DFT results

We ran r²SCAN on Ag2 F6 Ga1 Tl1 in R-3 and found that its electrons per atom (filled shells, Ga 4s) is 0.4, its band centre from the valence band top (filled shells, Ga 4s) is -6.55 eV, its electrons per atom (filled shells, Ga 4p) is 0.6, its band centre from the valence band top (filled shells, Ga 4p) is -4.55 eV, its electrons per atom (filled shells, F 2p) is 5.6 and its band centre from the valence band top (filled shells, F 2p) is -3.35 eV.